DFT results

Calculations on a silver atom occupying a hafnium lattice site in monoclinic HfO2 (energetically preferred configuration in each charge state) with HSE06 (remark: not checked against measurements) yield a lowest principal value of the elastic dipole tensor for q = -1, EF = E_VBM (positive = expansive) of 0.3 eV, an intermediate principal double-force moment of the defect (elastic dipole, positive = expansive), charge -1, Fermi level at the top of the valence band of 5.6 eV and a P_max(q = -1, EF = E_VBM), largest eigenvalue of the elastic dipole tensor (positive = expansion) of 11.3 eV.

With HSE06, we obtain for a titanium atom occupying a silicon lattice site in 4H-SiC in #186 (energetically preferred configuration in each charge state) (remark: not checked against measurements) a lowest principal value of the elastic dipole tensor for q = -1, EF = E_VBM (positive = expansive) of 9.4 eV, an intermediate principal double-force moment of the defect (elastic dipole, positive = expansive), charge -1, Fermi level at the top of the valence band of 9.9 eV and a P_max(q = -1, EF = E_VBM), largest eigenvalue of the elastic dipole tensor (positive = expansion) of 13.3 eV.

Calculations on hafnium in an interstitial position in Si (at the energy minimum of the migration path) with PBEsol (remark: the same calculation in r2SCAN missed its lab check) yield a lowest eigenvalue of the elastic dipole tensor in charge state 0 (positive for lattice expansion) of 5.4 eV, a P2 (q = 0), elastic dipole tensor eigenvalue with P1 ≤ P2 ≤ P3 (positive for expansion) of 5.4 eV and a largest principal value of the elastic dipole tensor in charge state 0 (positive for lattice expansion) of 5.7 eV.

With DD-r2SCAN, we obtain for the vacancy-lithium pair (V(N)–Li(Ga)) in GaN (energetically preferred configuration in each charge state) (remark: not checked against measurements) a lowest principal value of the elastic dipole tensor for q = -1, EF = E_VBM (positive = expansive) of -5.1 eV, an intermediate principal double-force moment of the defect (elastic dipole, positive = expansive), charge -1, Fermi level at the top of the valence band of -5.1 eV and a P_max(q = -1, EF = E_VBM), largest eigenvalue of the elastic dipole tensor (positive = expansion) of 1.3 eV.